Relaxed structures from a DFT study of interstitial Be at the 90° Shockley partial in Si (Fd-3m)

They can include metastable forms and reference structures, such as a clean host or a free molecule. Learned potentials proposed many of the starting structures, and made any amorphous part.

The defect in the dipole's cell (BeSi576), relaxed in r2SCAN:
577
Lattice="18.8602 -18.9094 0.0129 21.0645 18.9094 -0.0214 0 0 15.3992" pbc="T T T"
Si 19.634 -16.152 0.021
Si 21.822 -15.346 0.02
Si 15.053 -13.007 0.008
Si 21.734 -12.989 0.013
Si 17.279 -12.21 0.015
Si 23.919 -12.159 0.012
Si 10.54 -9.844 0.023
Si 17.257 -9.842 0.011
Si 23.901 -9.816 0.007
Si 19.485 -9.055 0.01
Si 19.524 -6.693 0.01
Si 8.259 -5.876 0.011
Si 15.073 -5.895 0.005
Si 21.754 -5.901 0.006
Si 28.353 -5.923 0.017
Si 28.421 -3.576 0.016
Si 15.174 -3.529 0.004
Si 21.867 -3.542 0.006
Si 3.684 -2.754 0.021
Si 17.449 -2.758 0.004
Si 24.103 -2.747 -0.003
Si 17.744 -0.409 0.013
Si 1.081 0.394 0.033
Si 19.983 0.393 -0.006
Si 20.256 2.743 0.007
Si 7.334 2.792 0.002
Si 13.74 2.892 0.017
Si 22.502 3.544 0.007
Si 36.195 3.529 -0.01
Si 15.951 3.6 0.007
Si 16.014 5.934 0.01
Si 22.614 5.902 0.005
Si 29.331 5.892 0.047
Si 18.227 6.697 0.004
Si 24.855 6.686 0.008
Si 31.586 6.673 0.013
Si 18.254 9.04 0.008
Si 11.644 9.058 -0.009
Si 24.89 9.052 0.005
Si 13.851 9.813 0.027
Si 20.459 9.839 0.001
Si 27.121 9.844 0.016
Si 20.43 12.193 0
Si 27.101 12.217 0.002
Si 16.05 12.862 0.019
Si 22.635 12.992 -0.004
Si 22.544 15.35 -0.005
Si 18.145 16.104 -0.003
Si 34.885 -3.733 0.053
Si 30.637 -2.824 0.127
Si 3.347 -0.396 0.083
Si 7.627 0.43 0.072
Si 29.252 3.525 0.074
Si 13.834 12.144 0.061
Si 13.349 0.61 0.263
Si 31.179 -0.566 0.582
Si 11.134 0.616 1.255
Si 33.335 -0.606 1.655
Si 11.723 -3.42 1.806
Si 10.573 2.867 1.76
Si 16.299 -16.158 1.935
Si 18.504 -15.349 1.939
Si 18.413 -12.991 1.937
Si 25.021 -12.956 1.922
Si 13.89 -12.258 1.935
Si 20.622 -12.199 1.935
Si 13.89 -9.862 1.927
Si 20.596 -9.842 1.932
Si 27.188 -9.816 1.905
Si 16.131 -9.064 1.938
Si 29.407 -9.092 1.924
Si 9.423 -9.025 1.95
Si 22.806 -9.041 1.933
Si 29.407 -6.771 1.929
Si 16.17 -6.687 1.94
Si 22.841 -6.691 1.93
Si 9.434 -6.624 1.934
Si 18.419 -5.909 1.936
Si 25.058 -5.906 1.922
Si 11.688 -5.819 1.87
Si 25.159 -3.554 1.921
Si 18.527 -3.545 1.939
Si 33.76 -2.901 1.921
Si 20.781 -2.754 1.928
Si 27.38 -2.782 1.944
Si 14.062 -2.701 1.909
Si 21.055 -0.403 1.912
Si 27.628 -0.424 1.878
Si 23.326 0.392 1.863
Si 37.699 0.392 1.911
Si 23.607 2.743 1.924
Si 4.069 2.764 1.935
Si 16.964 2.751 1.938
Si 32.688 3.373 1.928
Si 19.191 3.538 1.935
Si 25.89 3.504 1.926
Si 6.221 3.611 1.905
Si 12.707 3.727 1.922
Si 32.715 5.797 1.911
Si 19.297 5.892 1.931
Si 25.979 5.882 1.926
Si 12.731 6.033 1.931
Si 14.948 6.73 1.937
Si 21.52 6.693 1.93
Si 8.339 6.771 1.861
Si 14.956 9.056 1.949
Si 21.557 9.052 1.93
Si 17.165 9.81 1.943
Si 23.779 9.848 1.928
Si 23.758 12.213 1.926
Si 19.319 12.972 1.929
Si 25.979 13.017 1.929
Si 19.234 15.323 1.928
Si 21.411 16.138 1.921
Si 21.076 18.495 1.925
Si 31.598 -6 2.013
Si 4.835 -3.528 1.951
Si 7.059 -2.701 1.958
Si 14.531 -0.374 2.01
Si 4.476 0.418 2.002
Si 16.75 0.397 1.961
Si 30.342 2.658 2.01
Si 28.23 6.676 1.978
Si 28.252 9.063 1.95
Si 17.14 12.142 1.954
Si 31.578 -3.671 2.074
Si 6.789 -0.335 2.108
Si 29.833 0.336 2.284
Si 11.234 -0.34 3.464
Si 34.257 0.333 3.681
Si 9.463 3.686 3.695
Si 26.09 -9.067 3.838
Si 12.774 -9.033 3.846
Si 26.099 -6.738 3.848
Si 12.794 -6.632 3.824
Si 21.862 -3.55 3.849
Si 24.091 -2.758 3.843
Si 10.662 -2.646 3.755
Si 24.306 -0.403 3.821
Si 36.566 -0.425 3.787
Si 1.093 0.406 3.846
Si 26.524 0.372 3.77
Si 33.971 2.698 3.825
Si 13.681 2.78 3.828
Si 22.514 3.538 3.849
Si 36.194 3.529 3.833
Si 22.626 5.902 3.85
Si 9.446 6.011 3.763
Si 24.869 6.691 3.848
Si 24.909 9.067 3.849
Si 22.624 12.985 3.849
Si 22.527 15.341 3.846
Si 18.114 16.139 3.839
Si 19.63 -16.146 3.867
Si 21.819 -15.341 3.868
Si 15.056 -13.013 3.857
Si 21.727 -12.991 3.862
Si 17.281 -12.215 3.861
Si 23.921 -12.192 3.857
Si 10.545 -9.872 3.86
Si 17.26 -9.85 3.858
Si 23.89 -9.849 3.854
Si 19.487 -9.061 3.857
Si 19.526 -6.701 3.856
Si 28.315 -6.035 3.851
Si 15.057 -5.872 3.863
Si 21.752 -5.905 3.854
Si 8.323 -5.794 3.868
Si 28.343 -3.726 3.858
Si 34.823 -3.615 3.877
Si 15.134 -3.495 3.869
Si 8.313 -3.38 3.856
Si 3.658 -2.758 3.865
Si 17.429 -2.747 3.866
Si 3.327 -0.4 3.87
Si 17.728 -0.398 3.921
Si 13.431 0.423 3.902
Si 20.001 0.388 3.871
Si 20.269 2.739 3.856
Si 26.976 2.703 3.875
Si 7.288 2.897 3.857
Si 15.898 3.547 3.858
Si 29.346 5.83 3.912
Si 15.991 5.898 3.861
Si 31.602 6.629 3.851
Si 18.21 6.668 3.859
Si 11.64 6.774 3.851
Si 18.245 9.014 3.862
Si 11.638 9.094 3.857
Si 13.856 9.818 3.875
Si 20.447 9.829 3.855
Si 27.143 9.884 3.864
Si 13.841 12.143 3.904
Si 20.421 12.185 3.853
Si 27.144 12.271 3.853
Si 16.023 12.949 3.861
Si 30.477 -2.863 4.018
Si 29.31 3.428 3.975
Si 7.699 0.607 4.124
Si 29.917 -0.61 4.508
Si 9.904 0.61 5.122
Si 27.706 -0.607 5.519
Si 10.44 2.854 5.627
Si 11.714 -3.434 5.738
Si 33.412 -0.433 5.721
Si 37.69 0.393 5.708
Si 8.352 6.75 5.714
Si 21.096 18.509 5.745
Si 16.284 -16.158 5.788
Si 18.493 -15.357 5.793
Si 18.405 -12.998 5.79
Si 25.017 -12.942 5.796
Si 13.933 -12.209 5.784
Si 20.615 -12.208 5.789
Si 20.586 -9.852 5.786
Si 13.912 -9.832 5.77
Si 27.194 -9.826 5.759
Si 22.795 -9.059 5.779
Si 29.4 -9.063 5.793
Si 9.43 -9.049 5.79
Si 16.149 -9.049 5.782
Si 16.184 -6.682 5.778
Si 22.823 -6.712 5.781
Si 29.401 -6.74 5.8
Si 9.436 -6.645 5.785
Si 31.606 -5.999 5.842
Si 18.43 -5.907 5.781
Si 25.034 -5.94 5.774
Si 11.684 -5.831 5.763
Si 25.102 -3.604 5.776
Si 4.82 -3.536 5.78
Si 18.542 -3.549 5.779
Si 27.312 -2.89 5.765
Si 20.795 -2.755 5.778
Si 33.712 -2.798 5.783
Si 7.03 -2.698 5.771
Si 14.023 -2.698 5.818
Si 21.073 -0.406 5.789
Si 4.309 0.412 5.823
Si 16.593 0.4 5.846
Si 23.311 0.401 5.77
Si 16.951 2.742 5.784
Si 4.066 2.776 5.784
Si 23.597 2.751 5.78
Si 19.186 3.523 5.777
Si 25.868 3.53 5.78
Si 32.843 3.505 5.791
Si 6.225 3.633 5.8
Si 12.654 3.583 5.754
Si 12.699 5.928 5.762
Si 19.298 5.878 5.777
Si 25.969 5.897 5.779
Si 32.777 5.88 5.776
Si 14.913 6.692 5.783
Si 21.52 6.683 5.774
Si 28.224 6.674 5.807
Si 14.935 9.033 5.796
Si 21.558 9.042 5.774
Si 28.255 9.06 5.786
Si 17.145 9.808 5.776
Si 23.779 9.838 5.773
Si 17.123 12.151 5.771
Si 23.754 12.203 5.769
Si 19.308 12.982 5.771
Si 25.969 13.013 5.77
Si 19.22 15.339 5.766
Si 21.406 16.146 5.767
Si 31.584 -3.675 5.895
Si 6.521 -0.367 5.884
Si 14.269 -0.337 5.947
Si 30.619 2.683 5.888
Si 31.226 0.374 6.168
Si 9.812 -0.371 7.308
Si 26.784 0.336 7.539
Si 10.412 -2.677 7.595
Si 24.462 -0.408 7.641
Si 34.511 0.367 7.62
Si 9.459 3.678 7.587
Si 9.438 6.001 7.641
Si 19.623 -16.15 7.723
Si 21.814 -15.347 7.722
Si 15.063 -12.998 7.717
Si 21.731 -12.99 7.714
Si 17.285 -12.203 7.718
Si 23.917 -12.16 7.712
Si 10.548 -9.865 7.72
Si 17.26 -9.838 7.713
Si 23.898 -9.819 7.708
Si 12.783 -9.053 7.698
Si 19.487 -9.053 7.712
Si 26.106 -9.036 7.685
Si 12.816 -6.666 7.675
Si 19.525 -6.692 7.712
Si 26.132 -6.696 7.7
Si 8.259 -5.874 7.705
Si 15.074 -5.898 7.705
Si 21.754 -5.902 7.708
Si 28.345 -5.93 7.722
Si 28.392 -3.584 7.73
Si 34.817 -3.64 7.681
Si 8.188 -3.502 7.696
Si 15.174 -3.532 7.704
Si 21.867 -3.543 7.71
Si 17.45 -2.76 7.704
Si 24.104 -2.751 7.703
Si 3.682 -2.749 7.719
Si 17.746 -0.411 7.714
Si 36.72 -0.418 7.667
Si 1.069 0.397 7.735
Si 19.988 0.389 7.697
Si 20.257 2.738 7.705
Si 27.015 2.699 7.668
Si 34.002 2.701 7.728
Si 7.333 2.795 7.7
Si 13.739 2.891 7.715
Si 29.319 3.446 7.745
Si 22.503 3.541 7.702
Si 36.21 3.545 7.712
Si 15.949 3.598 7.705
Si 29.352 5.843 7.72
Si 16.013 5.933 7.706
Si 22.615 5.9 7.701
Si 31.604 6.638 7.704
Si 11.643 6.741 7.682
Si 18.227 6.691 7.696
Si 24.856 6.684 7.702
Si 18.255 9.033 7.693
Si 11.643 9.064 7.69
Si 24.891 9.051 7.7
Si 13.85 9.822 7.723
Si 20.457 9.841 7.695
Si 27.12 9.852 7.703
Si 20.428 12.197 7.692
Si 27.101 12.223 7.694
Si 16.026 12.931 7.688
Si 22.633 12.996 7.693
Si 22.543 15.355 7.689
Si 18.111 16.128 7.689
Si 3.339 -0.393 7.783
Si 7.627 0.433 7.771
Si 13.83 12.156 7.755
Si 30.605 -2.854 7.859
Si 13.349 0.609 7.962
Si 31.125 -0.604 8.357
Si 11.134 0.616 8.953
Si 33.322 -0.616 9.376
Si 11.724 -3.42 9.504
Si 10.573 2.866 9.458
Si 18.413 -12.992 9.641
Si 25.02 -12.956 9.623
Si 13.889 -12.258 9.641
Si 20.622 -12.199 9.638
Si 13.89 -9.862 9.632
Si 20.596 -9.842 9.634
Si 27.188 -9.816 9.607
Si 16.13 -9.064 9.64
Si 29.406 -9.093 9.626
Si 9.423 -9.023 9.635
Si 22.806 -9.041 9.635
Si 29.406 -6.772 9.634
Si 16.17 -6.687 9.642
Si 22.841 -6.691 9.633
Si 9.434 -6.623 9.625
Si 18.419 -5.908 9.638
Si 25.058 -5.906 9.627
Si 11.689 -5.818 9.567
Si 25.16 -3.554 9.632
Si 4.836 -3.528 9.646
Si 18.528 -3.545 9.641
Si 33.76 -2.911 9.628
Si 20.781 -2.754 9.631
Si 14.062 -2.701 9.607
Si 21.06 -0.403 9.616
Si 27.619 -0.424 9.586
Si 23.334 0.391 9.569
Si 37.688 0.389 9.627
Si 23.611 2.743 9.615
Si 4.069 2.764 9.634
Si 16.964 2.751 9.635
Si 32.69 3.368 9.644
Si 19.191 3.538 9.631
Si 25.894 3.502 9.608
Si 6.221 3.611 9.605
Si 12.707 3.727 9.62
Si 32.715 5.795 9.633
Si 19.297 5.892 9.626
Si 25.98 5.881 9.616
Si 12.731 6.033 9.629
Si 14.948 6.729 9.632
Si 21.52 6.693 9.625
Si 28.229 6.678 9.638
Si 8.339 6.771 9.562
Si 14.956 9.055 9.64
Si 21.557 9.052 9.623
Si 28.253 9.064 9.622
Si 17.164 9.81 9.615
Si 23.779 9.848 9.623
Si 17.14 12.142 9.601
Si 23.758 12.213 9.62
Si 19.319 12.973 9.618
Si 25.979 13.017 9.623
Si 19.23 15.326 9.605
Si 21.407 16.14 9.612
Si 21.069 18.496 9.632
Si 16.298 -16.159 9.652
Si 18.503 -15.35 9.652
Si 31.6 -6.014 9.719
Si 27.38 -2.78 9.665
Si 7.059 -2.701 9.654
Si 14.532 -0.373 9.709
Si 4.477 0.418 9.7
Si 16.751 0.398 9.66
Si 30.34 2.666 9.746
Si 31.585 -3.688 9.792
Si 6.79 -0.335 9.805
Si 29.808 0.355 10.024
Si 11.233 -0.34 11.162
Si 9.463 3.683 11.394
Si 26.097 -9.058 11.539
Si 12.771 -9.024 11.545
Si 12.794 -6.625 11.523
Si 34.887 -3.712 11.513
Si 24.09 -2.754 11.549
Si 10.662 -2.646 11.453
Si 24.32 -0.401 11.53
Si 36.562 -0.45 11.509
Si 34.227 0.234 11.459
Si 1.103 0.403 11.543
Si 26.545 0.378 11.49
Si 13.682 2.78 11.527
Si 22.517 3.54 11.543
Si 22.625 5.904 11.546
Si 9.446 6.007 11.463
Si 24.869 6.691 11.541
Si 31.581 6.669 11.537
Si 18.243 9.021 11.547
Si 24.908 9.066 11.543
Si 20.449 9.828 11.549
Si 20.422 12.182 11.544
Si 27.145 12.264 11.545
Si 16.047 12.877 11.532
Si 22.625 12.982 11.544
Si 22.527 15.338 11.538
Si 18.14 16.12 11.535
Si 19.641 -16.148 11.569
Si 21.826 -15.339 11.57
Si 15.046 -13.022 11.564
Si 21.731 -12.988 11.562
Si 17.275 -12.223 11.564
Si 23.925 -12.188 11.557
Si 17.257 -9.854 11.56
Si 10.537 -9.847 11.556
Si 23.896 -9.844 11.555
Si 19.484 -9.064 11.559
Si 19.525 -6.703 11.557
Si 26.112 -6.726 11.551
Si 28.329 -6.014 11.556
Si 15.057 -5.868 11.563
Si 21.752 -5.905 11.556
Si 8.322 -5.796 11.562
Si 28.385 -3.699 11.574
Si 15.134 -3.492 11.569
Si 21.862 -3.55 11.553
Si 8.312 -3.382 11.553
Si 3.659 -2.763 11.563
Si 17.428 -2.744 11.566
Si 3.335 -0.404 11.568
Si 17.729 -0.396 11.621
Si 13.431 0.424 11.601
Si 20.002 0.392 11.572
Si 20.269 2.744 11.553
Si 26.953 2.72 11.568
Si 33.938 2.689 11.572
Si 7.289 2.894 11.556
Si 15.899 3.549 11.556
Si 36.185 3.513 11.558
Si 15.991 5.899 11.557
Si 29.323 5.888 11.583
Si 18.209 6.674 11.551
Si 11.639 6.768 11.55
Si 11.638 9.087 11.556
Si 13.859 9.802 11.573
Si 27.144 9.876 11.551
Si 13.847 12.121 11.603
Si 30.531 -2.827 11.739
Si 29.246 3.516 11.652
Si 7.7 0.605 11.823
Si 30.017 -0.548 12.241
Si 9.904 0.608 12.823
Si 27.77 -0.569 13.236
Si 10.44 2.852 13.327
Si 11.713 -3.431 13.438
Si 37.712 0.382 13.401
Si 8.353 6.747 13.413
Si 21.115 18.502 13.441
Si 16.296 -16.17 13.491
Si 18.503 -15.36 13.494
Si 18.407 -13.001 13.49
Si 25.019 -12.944 13.495
Si 13.929 -12.195 13.482
Si 20.617 -12.206 13.488
Si 13.909 -9.822 13.47
Si 20.589 -9.85 13.485
Si 27.194 -9.83 13.459
Si 22.799 -9.054 13.479
Si 29.4 -9.072 13.492
Si 9.422 -9.036 13.489
Si 16.147 -9.046 13.481
Si 29.403 -6.752 13.5
Si 16.184 -6.679 13.477
Si 22.83 -6.706 13.481
Si 9.433 -6.637 13.485
Si 31.61 -6.025 13.541
Si 18.429 -5.905 13.48
Si 25.043 -5.927 13.474
Si 11.682 -5.828 13.462
Si 25.122 -3.588 13.475
Si 4.82 -3.545 13.48
Si 18.54 -3.547 13.479
Si 33.86 -3.069 13.488
Si 27.335 -2.858 13.466
Si 20.792 -2.752 13.478
Si 7.029 -2.704 13.47
Si 14.022 -2.695 13.517
Si 33.372 -0.816 13.459
Si 21.073 -0.403 13.489
Si 4.314 0.41 13.522
Si 16.592 0.404 13.545
Si 23.311 0.404 13.472
Be 33.401 1.354 13.488
Si 16.952 2.745 13.484
Si 4.072 2.773 13.483
Si 23.589 2.756 13.48
Si 19.187 3.531 13.476
Si 25.854 3.54 13.48
Si 6.229 3.631 13.5
Si 12.655 3.581 13.454
Si 32.687 3.581 13.501
Si 12.7 5.925 13.462
Si 19.295 5.889 13.476
Si 25.964 5.906 13.479
Si 32.754 5.962 13.469
Si 14.914 6.688 13.484
Si 21.521 6.684 13.473
Si 28.215 6.692 13.507
Si 14.939 9.027 13.498
Si 21.557 9.044 13.473
Si 28.247 9.07 13.486
Si 17.152 9.792 13.476
Si 23.78 9.836 13.472
Si 17.136 12.13 13.472
Si 23.753 12.2 13.468
Si 19.318 12.965 13.47
Si 25.971 13.001 13.469
Si 19.236 15.319 13.465
Si 21.415 16.139 13.466
Si 31.634 -3.704 13.593
Si 6.524 -0.371 13.583
Si 14.268 -0.335 13.646
Si 30.42 2.783 13.582
Si 31.329 0.55 13.849
Si 9.812 -0.371 15.009
Si 26.791 0.35 15.238
Si 10.411 -2.678 15.296
Si 24.467 -0.404 15.339
Si 36.749 -0.443 15.346
Si 34.538 0.292 15.267
Si 9.459 3.676 15.287
Si 9.438 5.998 15.34
Si 12.78 -9.046 15.398
Si 26.109 -9.033 15.383
Si 12.816 -6.661 15.375
Si 26.139 -6.692 15.397
Si 8.187 -3.504 15.398
Si 26.987 2.716 15.378
Si 33.96 2.698 15.387
Si 11.643 6.736 15.382
